Within DD-PBE0 on HSE06 geometries, Ru on Al's site in wurtzite AlN (P63mc) (charge -1, spin 1, about C3v symmetry, nucleus: Al with 4 N at 1.82 to 1.90 Å, 3.15 Å from the atom with the most spin, mean of 6 alike) (remark: the ground state is unsure) is found to have a quadrupole coupling eQVzz/h of ²⁷Al of -5.55 MHz and a net spin on the atom (in its Voronoi cell) of 0.021 electrons. V_Al-Hᵢ in theta-aluminium oxide (charge -1, spin 1/2, on the Al site with 4 O at a mean 1.77 Å, about Cs symmetry, nucleus: Al with 4 O at 1.75 to 1.80 Å, 3.13 Å from the atom with the most spin, mean of 2 alike) was studied in HSE06, where its quadrupole coupling eQVzz/h of ²⁷Al equals 5.79 MHz, its field-gradient asymmetry η equals 0.43 and its net spin on the atom (in its Voronoi cell) equals -0.001 electrons.